Formula  Case  Functional  Remark  Result
AlMe3 adsorbed on AlN(10-10), with one NH2 on each top Al and one H on each top N  coverage 1.08 per nm², intact  HSE06-D3//r2SCAN+rVV10  not checked against measurements  E(adsorbate/surface) − E(surface) − ½E(Al2Me6) -1.01 eV
AlCl3 adsorbed on an amorphous SiO2 surface carrying 4.1 F per nm²  coverage 0.69 per nm², intact  RPBE-D3//r2SCAN+rVV10  not checked against measurements; one small patch, and a learned potential made the glass; the surface is metastable, as it has a lower form  adsorption energy using one-half the total energy of free Al2Cl6 as the zero -0.07 eV
clean GaN(10-10)  reaction GaCl(g) → GaCl* (adsorption of a growth species), 1.32 nm² cell  HSE06-D3(BJ)//r2SCAN+rVV10  not checked against measurements  adsorption energy E_ads (negative if bound) -2.21 eV
AlMe2Cl adsorbed on bare Si(100), with buckled dimers (p(2×2))  coverage 0.85 per nm², intact  RPBE-D3//r2SCAN+rVV10  the same calculation in r2SCAN+rVV10 missed its lab check; partly dissociated, with a bond stretched by over 18%; at best metastable, as a reacted form is lower in r2SCAN+rVV10  adsorption energy relative to half a free dimethylaluminium chloride molecule, [AlMe2Cl]2 -1.10 eV